r²SCAN+rVV10//rev-vdW-DF2 run on elementary step RuCl2(CO)3* → RuCl2(CO)2* + CO* on the Ru/Si-terminated (110) surface of RuSi in the CsCl structure type (remark: the same calculation in rev-vdW-DF2 missed its lab check) finished: activation energy from the adsorbed reactant = 0.48 eV, transition-state level on the energy profile, with the gas-phase reactant as zero = -2.89 eV
r²SCAN+rVV10//rev-vdW-DF2 run on *SiFI3 → *SiI3 + *F on t-MoSi2(112) (tetragonal phase, Si-terminated) (remark: the same calculation in rev-vdW-DF2 missed its lab check; an adsorbate has partly split; the path may rise further; a lower path, on which other bonds change too, may exist; the barrier may be far too high, as the path may not begin at the reactant's lowest pose; only an estimate, as no saddle converged) finished: activation energy from the adsorbed reactant = 1.89 eV